Crystal, Symmetry, Case, Method, Remark, Ionization potential [eV]
actinium oxybromide (AcOBr), P4/nmm, "(101) facet, 11.1 Å thick layer", LDA, -, 4.6
ZnCdMg₂Se₄ (112̄0) surface, P3m1, 4.2 Å thick layer, r2SCAN+D3(BJ)-ATM, -, 6.4
Zn₂BaSb₂ (112̄0) surface, P3̄m1, 9.1 Å thick layer, HSE12s, doubtful: this k-mesh is coarse for a metal, 3.8
CuInSTe, Cc, "(010) surface, 8.2 Å film", r2SCAN, -, 5.1
CdInPS, R3m, "(11-20) surface, 6.2 Å film", AM05, -, 5.5
BaPdO3, C2/m, "(100) surface, 14.6 Å film", r2SCAN+rVV10, -, 4.0
KAsSeO₆ (112̄0) surface, P312, 9.7 Å thick layer, MS-B86bl, -, 7.1
phosphorus pentabromide (PBr₅), Pbcm, "(010) facet, 8.8 Å thick layer", MS0, -, 6.4
AgBaF₅ (100) surface, P1̄, 8.3 Å thick layer, r2SCAN+D3(BJ)-ATM, -, 7.0
CuKH₂ (110) surface, C2/m, 8.3 Å thick layer, PBEsol+D3(BJ), -, 3.3
K2Ag2GeS4, Fddd, "(001) surface, 20.7 Å film", PBEsol, -, 4.9
BeCs₂O₂ (010) surface, C2/m, 11.7 Å thick layer, LDA, -, 3.2
ZnCd₃S₂Te₂ (112̄0) surface, P3m1, 10.7 Å thick layer, PBEsol, -, 5.4
Sn₃Se₄ (001) surface, C2/m, 12.4 Å thick layer, r2SCAN, -, 5.0
palladium(II) chloride (PdCl₂), -, "neutral Pd vacancy in a sheet, 36 atoms/cell", r2SCAN+rVV10, -, 6.8
CoAuNa₂O₄ (010) surface, Amm2, 5.4 Å thick layer, r2SCAN, not the ground state, 4.2
CaCuAs, I41md, "(110) surface, 4.3 Å film", LDA, -, 3.9
gallium niobate (GaNbO₄), Pnc2, "(010) facet, 4.7 Å thick layer", optPBE-vdW, -, 8.8
Li3CuCl4, R3m, "(11-20) surface, 9.5 Å film", HISS, -, 6.7
PbO2, Pnma, "(001) surface, 5.6 Å film", HSE06, -, 8.4
MgLa2O4, Cmce, "(110) surface, 12.5 Å film", LAK, -, 4.9
AlAuS₂ (101) surface, P4₂/m, 8.3 Å thick layer, HSE06, -, 7.0
AlCsSe₂ (001) surface, C2/c, 5.5 Å thick layer, r2SCAN, -, 4.9
CuScOS (101) surface, P4/nmm, 6.6 Å thick layer, PBEsol, -, 4.3
AgMgCl₃ (110) surface, P2₁/m, 13.1 Å thick layer, r2SCAN, -, 6.9
Tl₂SrO₂, R3̄m, "sheet, 2-layer stack", HSE06+D3, -, 5.5
HgCd₄SSe₄ (100) surface, Imm2, 4.3 Å thick layer, HSE06, -, 6.2
lanthanum yttrium sulfide (LaYS₃), P2₁/m, "(100) facet, 15.6 Å thick layer", r2SCAN, -, 5.8
FeRbCs₂F₆ (110) surface, Fm3̄m, 6.5 Å thick layer, LDA, -, 5.2
MgHN (110) surface, Ama2, 8.8 Å thick layer, HISS, -, 5.7
ZnSr₂Sb₂ (100) surface, Cmc2₁, 4.6 Å thick layer, r2SCAN, -, 3.0
ordered Mg₀.₅Zn₀.₅O (100) surface, Pna2₁, 14.1 Å thick layer, BEEF-vdW, -, 5.8